Calculated properties

gas-phase reaction Pt(MeCp)Me3 + NH3 → Pt(MeCp)Me2(NH2) + CH4 by CCSD(T)//PBE0-D3(BJ) (remark: not checked against measurements) -> ΔH_298K for the reaction 21.8 kJ/mol